First-principles data

According to PBEsol on HSE06 geometries, an In atom occupying a Si lattice site in 4H-SiC (4H polytype, charge 0, spin 1/2, on the hexagonal site of Si, about C1 symmetry, nucleus: C with 3 Si at 1.85 to 1.86 Å and 1 In at 2.18 Å, with the most spin) has an isotropic ¹³C hyperfine coupling a of 14.7 MHz, an axial ¹³C hyperfine coupling b (A∥ = a + 2b) of 17.6 MHz and a net spin on the atom (in its Voronoi cell) of 0.183 electrons.